When C$_{18}$H$_{15}$NO$_{2}$ (space group P2$_{1}$) is calculated with TASK, the mean electron mass is 3.65 electron masses. We ran SCAN on RuBi2 (space group C2/m) and found that its density of states within about 0.2 eV of the Fermi level is 0.586 states/eV per atom. When Ti$_{3}$MoCo$_{2}$Si$_{3}$ (space group Amm2) is calculated with DFT-r2SCAN, the energy of formation is -0.7 eV per atom. We ran PET-OMat-S (machine-learned potential) on YCoAl$_{2}$ (space group Cmcm) and found that its energy of formation is -0.5 eV per atom. When MnPtPdNi (space group P2/m) is calculated with DFT-r2SCAN, the energy of formation is -0.3 eV per atom. We ran DFT-PBEsol on Cu$_{6}$TaVTe$_{8}$ (space group P$\bar{4}$m2) and found that its volume is 25 Å³ per atom. When NaLiZnSe2 (space group P3m1) is calculated with RPA@r²SCAN, the energy of formation is -1.2 eV per atom. When NaAu$_{3}$VTe$_{4}$ (space group P$\bar{4}$3m) is calculated with DFT-PBEsol, the net moment is 0.1 μB per atom. We ran HSE06+D3 on CH4N2Se (space group P-421m) (+3% biaxial strain in the (001) plane) and found that its computed band gap is 4.5 eV. We ran DFT-r2SCAN on Hf3NbCN2 (space group Imm2) and found that its energy of formation is -1.3 eV per atom. When NpS (space group Pm-3m) is calculated with DFT-PBEsol, the density is 12.12 g/cm³, the mean distance to the nearest neighbour is 2.882 Å, the lattice constant a is 3.328 Å and the mean distance from the S site to its 8 nearest neighbours is 2.882 Å. We ran DFT (LDA) on antimony(III) bromide (SbBr$_{3}$) (space group P$\bar{3}$1m) and found that its bulk modulus is 14 GPa.